First-principles data

formula  symmetry  functional  N(E_F) [per eV per atom]
Sc6SnGe2S3  C2/m  DFT-r2SCAN  0.29
PdAg2S  Cmcm  DFT-r2SCAN  0.10
Ni2Pd8Al  C2/m  DFT-r2SCAN  0.75
antifluorite diiridium phosphide  -  DFT-r2SCAN  0.25
FeNiRh  Imm2  DFT-r2SCAN  0.71
Mg2MnAu8  C2/m  DFT-r2SCAN  0.26
CuZnGa3  P-1  DFT-r2SCAN  0.22
Au1 Pt1 Sr3  P21/c, no. 14  DFT-r2SCAN  0.51
Cl1 Cu6 O8 Sc1  Fm-3m, no. 225  DFT-r2SCAN  0.12
ZrNi15Ge4  P4/mmm  DFT-r2SCAN  0.49
YSc4Ag5  P4/mmm  DFT-r2SCAN  0.66
PdCu3Au4  P4/mmm  DFT-r2SCAN  0.30
Ca1 Rh5 Ti4  P4/mmm, no. 123  DFT-r2SCAN  0.73
Ti2Co2RhIrSi2  P-4m2  DFT-r2SCAN  0.032
As1 Ru5 V2  Pbam, no. 55  DFT-r2SCAN  0.37
KLiAg2Cl6  P1  r²SCAN+rVV10  0.096
Co2 Cu1 Ge1 Sn1  Pmma, no. 51  DFT-r2SCAN  0.44
Hf1 P1 Ti3  Pnma, no. 62  DFT-r2SCAN  0.78
Cu1 Ru4 Y5  P4/mmm, no. 123  DFT-r2SCAN  0.51
Cu2 O4 S2 Sb2 Y1  I4/mmm, no. 139  r²SCAN+rVV10  0.23
Au2 Ba3 Si4  C2/m, no. 12  DFT-r2SCAN  0.63
Au1 Ge3 Te4  Imm2, no. 44  r²SCAN+rVV10  0.30
Nb2 Pt1 S4 Se2  C2/m, no. 12  r²SCAN+rVV10  0.14
Al3 La2 Ni4  Cmce, no. 64  DFT-r2SCAN  0.73
Fe1 Ni8 S8  Fm-3m, no. 225  DFT-r2SCAN  0.67
Cr1 Ni12 Sb3  P4/mmm, no. 123  DFT-r2SCAN  0.70
Co14 Fe1 Ir1  Amm2, no. 38  DFT-r2SCAN  0.66
ScRu6Ge6  P6/mmm  DFT-r2SCAN  0.47
Ca2Pt2In3Sn  Cm  DFT-r2SCAN  0.33
Nb2 Pt3 Ta1  Pmma, no. 51  DFT-r2SCAN  0.44
Mg3IrIn  P21/m  DFT-r2SCAN  0.37
Hf1 Ir2 Ru1  P4/mmm, no. 123  DFT-r2SCAN  1.04